Fe on AlGaN2(10-10) / r²SCAN with HSE06 band edges (remark: this method failed its lab check) / Schottky barrier to the conduction band: 1.95 eV / Schottky barrier to the valence band: 2.23 eV
a-SiO2/largely crystalline HfO2 with a layer of (Nb,P)O_x, Nb:P = 50:50 / r2SCAN (remark: a learned potential made the glass) / change in threshold voltage: -0.368 V / added thickness: 3.651 Å / per-cation energy referenced to the corresponding crystalline oxide: -0.404 eV
In0.0625Al0.9375As0.6875Sb0.3125–Hg0.0625Zn0.9375S0.125Te0.875 heterointerface grown on CdS0.625Se0.375(110) / HSE06+SOC (remark: this method failed a lab check: barrier for electrons) / conduction band offset of the second layer with respect to the first layer: 0.113 eV
cubic CdSe(110) with a rhombohedral InF3(10-14) overlayer / r²SCAN+rVV10 / W_sep: 0.83 J/m2 / shortest interatomic distance across the interface: 2.25 Å / potential step due to the interface dipole: 1.04 eV
Sr0.5Ca0.5ZrO3–La0.5Y0.5ScO3 heterointerface grown on La0.5Y0.5ScO3(001) / a dielectric-dependent hybrid+SOC (remark: this method failed a lab check: barrier for electrons) / conduction band offset of the second layer with respect to the first layer: 0.905 eV
Ga in place of Si at the interface of Pt2Si(001) on Si(001), 1.69×10¹⁴ per cm² / r2SCAN (remark: another sort of site lies lower; an idealized interface; this method failed its lab check) / n-type Schottky barrier height: 0.30 eV / SBH for holes: 0.48 eV
Zr2Ag on InP(001) / r2SCAN / interface energy per unit area: -1.37 J/m2
cubic CdSe(110) with a rhombohedral CuGaO2(01-12) overlayer / r²SCAN+rVV10 / W_sep: 0.73 J/m2 / shortest interatomic distance across the interface: 2.46 Å / potential step due to the interface dipole: -0.38 eV
hexagonal WC(11-20)/orthorhombic NdBO3(100) contact / r²SCAN+rVV10 with HSE06 band edges (remark: this method failed a lab check: a barrier's change between two metals on one substrate; 4f levels left out) / Schottky barrier to the conduction band: 2.39 eV / Schottky barrier to the valence band: 4.03 eV
cubic RuAl(100)/InSe(0001) (P63/mmc) contact / r²SCAN+rVV10 with HSE06 band edges (remark: this method failed a lab check: a barrier's change between two metals on one substrate) / Schottky barrier to the conduction band: 0.54 eV / Schottky barrier to the valence band: 0.58 eV
P63/mmc PtSn(10-10) on P43212 SiO2(001) / r²SCAN+rVV10 / shortest interatomic distance across the interface: 2.01 Å
orthorhombic BeSiN2(010) with a cubic InSb(110) overlayer / r²SCAN+rVV10 / W_sep: 0.67 J/m2 / shortest interatomic distance across the interface: 2.14 Å / potential step due to the interface dipole: -0.72 eV
hexagonal ZrB2(10-11)/cubic MgO(100) contact / r²SCAN+rVV10 with HSE06 band edges (remark: this method failed a lab check: a barrier's change between two metals on one substrate) / Schottky barrier to the conduction band: 3.06 eV / Schottky barrier to the valence band: 3.63 eV
crystalline Hf3WC4 on amorphous ZrO2 with 7 O/nm² between them / r2SCAN (remark: a learned potential made the glass; this method failed its lab check) / effective metal work function: 3.652 eV
hexagonal InN(0001)A/hexagonal GaS(0001) junction / r²SCAN+rVV10 with HSE06 band edges / valence band offset of the film with respect to the substrate: -0.26 eV / conduction band offset of the film with respect to the substrate: -1.85 eV
In0.6875Ga0.3125As0.5625P0.4375–InAsP (P fraction 0.5625) heterointerface grown on InP(001) / HSE06+SOC / conduction band offset of the second layer with respect to the first layer: -0.003 eV / valence band offset of the first layer with respect to the second layer: 0.015 eV / calculated energy gap of the first layer: 0.884 eV / calculated energy gap of the second layer: 0.896 eV
ReTi on top of a-Al2O3 / r²SCAN with HSE06 band edges (remark: a learned potential made the glass; doubtful) / Schottky barrier to the valence band: 4.467 eV
Zn(0001) on top of MgO(001) / r²SCAN+rVV10 / equilibrium interface separation d_eq: 2.83 Å
ZrNi3 on c-BN(001) / r²SCAN with HSE06 band edges (remark: this method failed its lab check) / Schottky barrier to the conduction band: 3.71 eV / Schottky barrier to the valence band: 2.07 eV
cubic ZnTe(110) with a tetragonal CuGaTe2(110) overlayer / r²SCAN+rVV10 / W_sep: 0.90 J/m2 / shortest interatomic distance across the interface: 2.55 Å / interface dipole barrier: 0.04 eV
Cu3Au(111) on top of SnO2(100) / r²SCAN+rVV10 (remark: this method failed a lab check: a work of adhesion's change between two substrates) / W_sep: 1.28 J/m2 / work of adhesion (capped at twice the metal surface energy): 1.28 J/m2 / contact angle θ: 102 degrees
IrGa on In2AsP(001) / r2SCAN / interface energy per unit area: 0.85 J/m2
amorphous AlN on GaSb / r²SCAN with hybrid band edges (remark: a learned potential made the glass; this method failed its lab check) / conduction band offset of the insulator with respect to the semiconductor: 1.417 eV / valence band offset of the semiconductor with respect to the insulator: 1.705 eV
cubic ScB12(111) with an orthorhombic Cu3Sn(100) overlayer / r²SCAN+rVV10 / shortest interatomic distance across the interface: 2.14 Å
monoclinic Ca3WO6(001)/orthorhombic CuSbS2(001) junction / r²SCAN+rVV10 with HSE06 band edges / valence band offset of the film with respect to the substrate: -1.83 eV / conduction band offset of the film with respect to the substrate: 1.15 eV
Zr3In on Ge(001) / r²SCAN with HSE06 band edges (remark: this method failed its lab check) / Schottky barrier to the conduction band: 0.32 eV / Schottky barrier to the valence band: 0.33 eV
orthorhombic SrHfO3(101) with a cubic YZn(100) overlayer / r²SCAN+rVV10 (remark: this method failed a lab check: work of separation) / W_sep: 1.87 J/m2
Ag on AlN(0001) / r²SCAN with HSE06 band edges (remark: this method failed its lab check) / Schottky barrier to the conduction band: 1.89 eV / Schottky barrier to the valence band: 3.72 eV
β-(Al0.25Ga0.75)2O3–β-Al0.5In0.25Ga1.25O3 heterointerface grown on β-Ga2O3(−201) / a dielectric-dependent hybrid+SOC (remark: this method failed a lab check: barrier for holes) / valence band offset of the first layer with respect to the second layer: -0.164 eV
orthorhombic VB(010)/cubic InSb(100) contact / r²SCAN+rVV10 with HSE06 band edges (remark: this method failed a lab check: a barrier's change between two metals on one substrate) / Schottky barrier to the conduction band: -0.35 eV / Schottky barrier to the valence band: 0.44 eV
tetragonal HfO2(001)/cubic SrTe(100) junction / r²SCAN+rVV10 with HSE06 band edges / valence band offset of the film with respect to the substrate: -3.85 eV / conduction band offset of the film with respect to the substrate: 0.26 eV
crystalline Pt3W on top of a-Al2O3, with 4.5 O/nm² at the interface / r2SCAN (remark: a learned potential made the glass) / vacuum work function of the electrode cleaved from the insulator: 6.121 eV / unrelaxed work of separation: 2.319 J/m2